Computed values

| crystal | symmetry | system | method | remark | result |
|---|---|---|---|---|---|
| Ag5La | #216 | - | PBEsol | doubtful | Drude plasma energy (mean over directions) 2.938 eV |
| La3Cd | Pm-3m | - | r2SCAN | - | Drude plasma energy (mean over directions) 4.215 eV; resistivity times mean free path, ρλ (mean over directions) 13.01 10⁻¹⁶ Ω m² |
| CaGa2Rh3 | #191 | in the unit cell of LaRh3Ga2 | r2SCAN | - | Drude plasma energy (mean over directions) 5.230 eV; Drude plasma energy (in the basal plane) 3.403 eV; Drude plasma energy (along c) 7.676 eV; resistivity times mean free path, ρλ (mean over directions) 12.11 10⁻¹⁶ Ω m²; resistivity times mean free path, ρλ (in the basal plane) 22.73 10⁻¹⁶ Ω m²; resistivity times mean free path, ρλ (along c) 6.258 10⁻¹⁶ Ω m² |
| Mo4ScTi | #216 | - | PBEsol | - | Drude plasma energy (mean over directions) 5.035 eV; resistivity times mean free path, ρλ (mean over directions) 9.820 10⁻¹⁶ Ω m²; Poisson's ratio (Hill average) 0.352; longitudinal speed of sound in a polycrystal 5.933 km/s; transverse speed of sound in a polycrystal 2.834 km/s; elastic Debye temperature 368.9 K |
| CuRh2Zn | #119 | - | r2SCAN | doubtful | Drude plasma energy (mean over directions) 3.603 eV; Drude plasma energy (in the basal plane) 3.884 eV |
| GeSiTa | #12 | - | PBEsol | doubtful | Drude plasma energy (mean over directions) 5.553 eV |
| InNSc2Zn | #123 | - | r2SCAN | doubtful | Drude plasma energy (mean over directions) 3.038 eV; Drude plasma energy (along c) 2.908 eV; resistivity times mean free path, ρλ (along c) 33.64 10⁻¹⁶ Ω m² |
| TaV4Zr | #216 | - | PBEsol | - | Drude plasma energy (mean over directions) 3.777 eV; resistivity times mean free path, ρλ (mean over directions) 7.912 10⁻¹⁶ Ω m²; Poisson's ratio (Hill average) 0.455; longitudinal speed of sound in a polycrystal 4.827 km/s; transverse speed of sound in a polycrystal 1.385 km/s; elastic Debye temperature 189.7 K |
| AgAl2BaSi | #44 | in the unit cell of BaMgAl2Si | PBEsol | doubtful | Drude plasma energy (mean over directions) 3.826 eV; resistivity times mean free path, ρλ (mean over directions) 23.32 10⁻¹⁶ Ω m² |
| ScTi | #164 | superlattice with a 2 + 2 repeat | r2SCAN | doubtful | Drude plasma energy (mean over directions) 3.045 eV; Drude plasma energy (in the basal plane) 3.169 eV; Drude plasma energy (along c) 2.780 eV; resistivity times mean free path, ρλ (mean over directions) 15.53 10⁻¹⁶ Ω m²; resistivity times mean free path, ρλ (in the basal plane) 14.74 10⁻¹⁶ Ω m²; resistivity times mean free path, ρλ (along c) 17.39 10⁻¹⁶ Ω m² |
| ZrNi2As2 | P-3m1 | - | PBEsol | - | Drude plasma energy (mean over directions) 4.859 eV; Drude plasma energy (in the basal plane) 4.791 eV; Drude plasma energy (along c) 4.994 eV; resistivity times mean free path, ρλ (mean over directions) 10.32 10⁻¹⁶ Ω m²; resistivity times mean free path, ρλ (in the basal plane) 10.69 10⁻¹⁶ Ω m²; resistivity times mean free path, ρλ (along c) 9.643 10⁻¹⁶ Ω m² |
| CNVW | #156 | ε_[11-20] = +0.8%, uniaxial | PBEsol | doubtful: the differences between the cells may be largely numerical noise or rounding | Drude plasma energy (mean over directions) 2.126 eV; resistivity times mean free path, ρλ (mean over directions) 32.77 10⁻¹⁶ Ω m² |
| barium digermanide (BaGe2) | #141 | in the unit cell of BaSi2 | PBEsol | doubtful | Drude plasma energy (mean over directions) 2.879 eV; Drude plasma energy (in the basal plane) 3.087 eV; Drude plasma energy (along c) 2.408 eV |
| Si2Ta2TiZr | #8 | - | r2SCAN | doubtful | Drude plasma energy (mean over directions) 3.870 eV |
| Ag2AuSbSn2 | #166 | - | PBEsol | - | Drude plasma energy (mean over directions) 7.582 eV; Drude plasma energy (in the basal plane) 8.283 eV; Drude plasma energy (along c) 5.937 eV; resistivity times mean free path, ρλ (mean over directions) 9.131 10⁻¹⁶ Ω m²; resistivity times mean free path, ρλ (in the basal plane) 7.616 10⁻¹⁶ Ω m²; resistivity times mean free path, ρλ (along c) 15.16 10⁻¹⁶ Ω m² |
| Pd3Rh | #139 | in the unit cell of RhCu3 | PBEsol | doubtful | Drude plasma energy (mean over directions) 7.172 eV; Drude plasma energy (in the basal plane) 7.567 eV; Drude plasma energy (along c) 6.308 eV |